{"formula": "I4/mmm TiAl3(001) on I4/m CsAgO(110)", "xc": "r²SCAN+rVV10", "shortest interatomic distance across the interface [Å]": 1.77, "interface dipole potential step ΔV [eV]": 2.79}
{"formula": "trigonal Sc₂C(0001)/monoclinic Al₂O₃(100)", "xc": "r²SCAN+rVV10", "shortest interatomic distance across the interface [Å]": 2.27, "interface dipole potential step ΔV [eV]": 1.71}
{"formula": "pyrite-type PdAs₂(100)/zircon-type HfSiO₄(110)", "xc": "r²SCAN+rVV10", "shortest interatomic distance across the interface [Å]": 1.97, "interface dipole potential step ΔV [eV]": -0.144}
{"formula": "body-centered tetragonal In(101)/tetragonal BaTiO₃(100)", "xc": "r²SCAN+rVV10", "shortest interatomic distance across the interface [Å]": 2.36, "interface dipole potential step ΔV [eV]": -0.225}
{"formula": "Pm-3m TlCl(100) on P-43m Cu3VS4(100)", "xc": "r²SCAN+rVV10", "shortest interatomic distance across the interface [Å]": 2.22}
{"formula": "P4/mmm MnIr(101) on I41/amd TaBO4(110)", "xc": "r²SCAN+rVV10", "shortest interatomic distance across the interface [Å]": 1.92, "interface dipole potential step ΔV [eV]": -0.464}
{"formula": "1T'-MoTe₂(001)/hexagonal GaS(0001)", "xc": "r²SCAN+rVV10", "shortest interatomic distance across the interface [Å]": 3.79, "interface dipole potential step ΔV [eV]": 0.0390}
{"formula": "hexagonal ZrB₂(101̄1)/hexagonal Sc₂O₂S(0001)", "xc": "r²SCAN+rVV10", "shortest interatomic distance across the interface [Å]": 1.54, "interface dipole potential step ΔV [eV]": 0.744}
{"formula": "cubic SrTl(111)/hexagonal Al₅C₃N(0001)", "xc": "r²SCAN+rVV10", "shortest interatomic distance across the interface [Å]": 2.59, "interface dipole potential step ΔV [eV]": 0.353}
{"formula": "hexagonal CuS(0001)/TiO₂(101) (I4₁/amd)", "xc": "r²SCAN+rVV10", "shortest interatomic distance across the interface [Å]": 2.09}
{"formula": "tetragonal TaMoN(001)/hexagonal MoS₂(0001)", "xc": "r²SCAN+rVV10", "shortest interatomic distance across the interface [Å]": 2.65, "interface dipole potential step ΔV [eV]": -1.75}
{"formula": "cubic LaCd(100)/tetragonal ZrO₂(001)", "xc": "r²SCAN+rVV10", "shortest interatomic distance across the interface [Å]": 2.27, "interface dipole potential step ΔV [eV]": -1.13}
{"formula": "hexagonal GaN(112̄0)/trigonal GeO₂(101̄0)", "xc": "r²SCAN+rVV10", "shortest interatomic distance across the interface [Å]": 1.82, "interface dipole potential step ΔV [eV]": -1.51}
{"formula": "fcc Au(100)/tetragonal AgLaOS(001), coincidence cell 2", "xc": "r²SCAN+rVV10", "shortest interatomic distance across the interface [Å]": 2.79, "interface dipole potential step ΔV [eV]": 0.901}
{"formula": "orthorhombic ZrGe₂(010)/cubic PbS(100)", "xc": "r²SCAN+rVV10", "shortest interatomic distance across the interface [Å]": 2.56, "interface dipole potential step ΔV [eV]": -0.194}
{"formula": "hexagonal VP(101̄0)/monoclinic Y₂Si₂O₇(110)", "xc": "r²SCAN+rVV10", "shortest interatomic distance across the interface [Å]": 1.74, "interface dipole potential step ΔV [eV]": 1.32}